compound; symmetry; theory; result
NiMn₃Cr₂(PO₄)₆; P1; r²SCAN+U; "N_v at 300 K 9.7e+19 cm^-3; energy separation to the next valence band of the same spin 0.26 eV; absolute energy difference between the majority- and minority-spin VBMs 0.75 eV"
Eu₂Mn(BO₃)₂; C2/m; r²SCAN+U; "N_v at 300 K 1.1e+21 cm^-3; energy separation to the next valence band of the same spin 0.00 eV; absolute energy difference between the majority- and minority-spin VBMs 2.48 eV"
α-Tl₄CrI₆; -; r²SCAN+U+rVV10; "N_v at 300 K 5.7e+20 cm^-3; energy separation to the next valence band of the same spin 0.00 eV; absolute energy difference between the majority- and minority-spin VBMs 0.61 eV"
CsTiSnCl₆; C2; r²SCAN+U+rVV10; "N_v at 300 K 3.4e+20 cm^-3; energy separation to the next valence band of the same spin 0.59 eV; absolute energy difference between the majority- and minority-spin VBMs 0.62 eV"
NdOsO₄; Pna2₁; DFT-r2SCAN; "N_v at 300 K 3.6e+20 cm^-3; energy separation to the next valence band of the same spin 0.00 eV; absolute energy difference between the majority- and minority-spin VBMs 0.09 eV"
CsCrVI6; P312; r²SCAN+U+rVV10; "N_v at 300 K 7.2e+20 cm^-3; energy separation to the next valence band of the same spin 0.01 eV; absolute energy difference between the majority- and minority-spin VBMs 0.70 eV"
RbNa2MoF6; Pnnm; r²SCAN+U; "N_v at 300 K 9.9e+20 cm^-3; energy separation to the next valence band of the same spin 0.00 eV"
KCaCrBr₆; P3̄1c; r²SCAN+U+rVV10; "N_v at 300 K 8.7e+20 cm^-3; energy separation to the next valence band of the same spin 0.00 eV; absolute energy difference between the majority- and minority-spin VBMs 0.07 eV"